DFT results

Within PBEsol+DMFT, monoclinic AgPdO2 (space group C2/m, #12) is found to have a maximum long-time d-shell magnetic moment in the paramagnetic phase of 0.029 μ_B and a largest instantaneous d-shell magnetic moment of 1.129 μ_B.
CrReNi8 (space group P4/m) was studied in PBEsol+DMFT, where its maximum long-time d-shell magnetic moment in the paramagnetic phase equals 0.851 μ_B, its largest instantaneous d-shell magnetic moment equals 2.304 μ_B and its effective mass enhancement equals 1.587.
Pb3FeNb2O9 (space group P-3m1) was studied in PBEsol+DMFT, where its maximum long-time d-shell magnetic moment in the paramagnetic phase equals 3.785 μ_B and its largest instantaneous d-shell magnetic moment equals 3.820 μ_B.
Ni2SiO4 (space group Fd-3m) (+1.6% biaxial strain in the (110) plane) was studied in PBEsol+DMFT, where its maximum long-time d-shell magnetic moment in the paramagnetic phase equals 1.884 μ_B and its largest instantaneous d-shell magnetic moment equals 1.914 μ_B.
Within PBEsol+DMFT, monoclinic CoTe5 (space group P2/m, #10) (under 2 GPa) is found to have a maximum long-time d-shell magnetic moment in the paramagnetic phase of 0.319 μ_B, a largest instantaneous d-shell magnetic moment of 1.349 μ_B and an effective mass enhancement of 1.256.
Within PBEsol+DMFT, ScTi (space group Pmma) is found to have a maximum long-time d-shell magnetic moment in the paramagnetic phase of 0.273 μ_B, a largest instantaneous d-shell magnetic moment of 1.712 μ_B and an effective mass enhancement of 1.178.
Within PBEsol+DMFT, tetragonal Al4Co5MnFe2 (space group I4/mmm, #139) is found to have a maximum long-time d-shell magnetic moment in the paramagnetic phase of 2.554 μ_B and a largest instantaneous d-shell magnetic moment of 2.769 μ_B.
Within PBEsol+DMFT, FeNi2Te4 (space group C2/m) (at 7.5 GPa) is found to have a maximum long-time d-shell magnetic moment in the paramagnetic phase of 0.432 μ_B, a largest instantaneous d-shell magnetic moment of 1.690 μ_B and an effective mass enhancement of 1.352.